DFT results

| Crystal | Space group | System | Method | Remark | Seebeck coefficient at 300 K (doping 1e+18 per cm³) [μV/K] | Seebeck coefficient at 300 K (doping 1e+19 per cm³) [μV/K] | Seebeck coefficient at 300 K (doping 1e+20 per cm³) [μV/K] | Seebeck coefficient at 300 K (doping 1e+21 per cm³) [μV/K] |
|---|---|---|---|---|---|---|---|---|
| ordered CaSe$_{0.5}$S$_{0.5}$ | P4/nmm | electrons | r2SCAN+SOC | - | -500 | -304 | -128 | -33 |
| In5As3S3 | Pmm2 | holes | r2SCAN+SOC | The undoped crystal's own electrons and holes change the coefficient by 10 μV/K or more up to 10¹⁸ per cm³ at 900 K, and the second set's often at heavier doping and lower temperature too. Those values hang on the gap, and on giving electrons and holes the same relaxation time. r2SCAN usually makes a gap too narrow. HSE06 gives these bands a gap of 0.98 eV | 437 | 240 | 60 | 34 |